First-principles data

CaMg2Rh in Cmcm, neutral Ca vacancy, 32-atom cell
functional: MGGAC
density of states within about 0.4 eV of the Fermi level: 0.455 states/eV per atom

AuCu2Sn3 in R-3c, #167
functional: DFT (PBEsol)
density of states within about 0.4 eV of the Fermi level: 0.336 states/eV per atom

TlPdF3 in Pm-3m, #221, In on the Tl site, 1/8 substitution
functional: HSE06 hybrid DFT
density of states within about 0.4 eV of the Fermi level: 0.230 states/eV per atom

Zr8CN7 in P4/mmm, #123
functional: r2SCAN meta-GGA
density of states within about 0.4 eV of the Fermi level: 0.295 states/eV per atom

YAl6 in P4/nbm, #125, neutral interstitial O atom, 28 atoms per supercell
functional: GAM
density of states within about 0.4 eV of the Fermi level: 0.303 states/eV per atom

TaReSi in P31m, #157, neutral Si vacancy defect (9-fold site), 27 atoms per supercell
functional: HSE06 hybrid DFT
density of states within about 0.4 eV of the Fermi level: 0.304 states/eV per atom

Mo2Rh3Co3 in P-6m2, Cu substituting for Co, 1 in 9
functional: DFT (PBEsol)
density of states within about 0.4 eV of the Fermi level: 0.856 states/eV per atom
spin polarisation near the Fermi level: -2.13 %
net spin moment of the cell: 3.374 μB
largest spin moment on one atom: 0.565 μB

Mg2Cu3Ge in P63/mmc, #194
functional: AM05
density of states within about 0.4 eV of the Fermi level: 0.215 states/eV per atom

Ti3NbCo8 in Cm, #8, Ta on the Ti site (next to 12 Co and 4 Ti), 1/9 substitution
functional: HSE06 hybrid DFT
remark: doubtful: the cells may differ in a second way, such as a distortion that only some of them made, so their differences needn't come from the stated change
density of states within about 0.4 eV of the Fermi level: 0.882 states/eV per atom

Ta4MoCr in P4/mmm, #123, neutral Ta-on-Mo antisite, 24 atoms per supercell
functional: HSE06 hybrid DFT
density of states within about 0.4 eV of the Fermi level: 0.875 states/eV per atom

Mg4As3 in I-43d, #220, neutral As vacancy defect, 56 atoms per supercell
functional: DFT (PBEsol)
density of states within about 0.4 eV of the Fermi level: 0.402 states/eV per atom

MgTiIrRh in F-43m, #216, Pt on the Rh site, 1/8 substitution
functional: DFT (PBEsol)
density of states within about 0.4 eV of the Fermi level: 0.413 states/eV per atom

VRu4Si3 in P4/mmm, #123
functional: DFT (PBEsol)
density of states within about 0.4 eV of the Fermi level: 0.536 states/eV per atom
spin polarisation near the Fermi level: 51.56 %
largest spin moment on one atom: 0.890 μB

BaAuAl6 in P4/mmm, Sn substituting for Al (5-fold site), 1 in 24
functional: r²SCAN+SOC
density of states within about 0.4 eV of the Fermi level: 0.239 states/eV per atom

W2Cu5Pt7Ni2 in I-42m, #121
functional: TASK
density of states within about 0.4 eV of the Fermi level: 0.622 states/eV per atom

CuAl2-type Ta2Ni, Pd on the Ni site, 1/8 substitution
functional: DFT (PBEsol)
density of states within about 0.4 eV of the Fermi level: 0.903 states/eV per atom